Calculations on AlZrSbO6(111) (P42nm) (top layer AlO2, then O and Zr, from the bulk band edges) with r2SCAN yield an E_vac − E_VBM of 7.52 eV. With r2SCAN, we obtain for Ca3YTi4O12(001) (Pm) (top layer 2 O, then Ca) a WF of 3.38 eV. With r2SCAN, we obtain for Ca2InRhO6(001) (P21/c) (top layer O, then Ca2O, from the bulk band edges) an E_vac − E_CBM of 3.95 eV. Calculations on CdSiAs2(100) (P-4m2) (top layer half a plane of SiAs, then CdAs) with r2SCAN yield a WF of 4.52 eV.